{"formula": "monoclinic Nb2Lu2SiO9", "sg": "C2/m", "xc": "PBEsol", "avg. 1NN shell distance (Lu site) [Å]": 2.373}